DFT results

[GGA-PBEsol] Mg diffusion in bulk hcp Ru (remark: the same calculation in r2SCAN missed its lab check): substitutional Mg energy relative to the most stable Mg site there = 0.00 eV, relative energy of the substitutional Mg–vacancy pair on Ru sites, referenced to the most stable Mg state there = 2.73 eV
[optB88-vdW//rev-vdW-DF2] reaction TaH2(NH3)Cp2* → TaH2(NH2)Cp2* + H* on N-terminated ε-TaN(10-11) (remark: the same calculation in rev-vdW-DF2 missed its lab check; an adsorbate's ring lies on the surface, and has nearly left its metal; the saddle is mainly another motion than the bond's breaking): activation barrier relative to the adsorbed reactant = 1.46 eV
[transition-state theory with Eckart tunneling on ωB97M-V//ωB97X-D3(BJ)] gas-phase protolysis SiH3N(CH3)2 + HN(CH3)2 → SiH2(N(CH3)2)2 + H2 (remark: this method missed its lab check on rates): log₁₀ reaction probability per collision (100 °C, high-pressure limit) = -22.2, log₁₀ reaction probability per collision (200 °C, high-pressure limit) = -19.0, log₁₀ reaction probability per collision (300 °C, high-pressure limit) = -16.8, log₁₀ reaction probability per collision (400 °C, high-pressure limit) = -15.2
[r2SCAN-D4/SMD//B3LYP-D4] the aqueous cleavage of the Si-Si bond of Si(OH)3-SiH2SiH3 (a cluster model of silicon) by OH⁻, 3 further explicit waters, etchant at 1 mol/L, associative path (remark: this method missed its lab check; the change with temperature is unreliable): log10 of the Eyring rate constant per bond (s⁻¹) at 80 °C and 1 M etchant = 5.2
[r2SCAN+rVV10] isolated Cl adatom on Au(100) (remark: this method missed its lab check on barriers): hopping diffusion barrier E_hop along the lowest-barrier direction = 0.133 eV
[GGA-PBEsol] OH-terminated α-cristobalite SiO2(101) with 4.9 single Si-OH groups per nm², band of the rock of CH3 bonded to N (the 2nd highest in wavenumber of 3 such; 2 modes per cell) at the reacting site after the step O-Mo(NMe2)3* → O-MoH(NMe2)2* + MeN=CH2 (earlier: Mo(NMe2)4 binds at O-H and loses NMe2 as HNMe2), supercell cross-section 1.6 nm² (remark: not checked against measurements; the product may have lower forms; rough, from few k-points): in-plane IR intensity per cell (x + y) = 3.1 km/mol
[r2SCAN + one-dimensional multiphonon theory with HSE06 coupling] wurtzite zinc oxide, Co on the Zn site (Co_{Zn}), total magnetic moment 4 μB for q = +1 and 3 μB for q = 0 (remark: from an extrapolated curve; other routes probably dominate; such values missed their lab check badly, and real capture can be far faster): direct MPE hole capture cross section at 300 K (initial charge 0) = 1.4e-17 cm²
[GGA-PBEsol] Mg at the grain boundary of a Σ7 (321)[-111] symmetric tilt bicrystal of fcc Rh, 1.23 at/nm² of solute (remark: the same calculation in r2SCAN missed its lab check): segregation energy at the most stable site, relative to the most stable site in bulk Rh (negative = bound) = -0.21 eV